Simulation summary

[hybrid DFT (HSE06)] orthorhombic Ti3MoSi2 [#65]: average volume per atom = 15 A^3/atom
[SCAN] GaPbIO6 [P312], +1% biaxial strain in the (0001) plane, other dimensions held: computed Eg^dir = 2.368 eV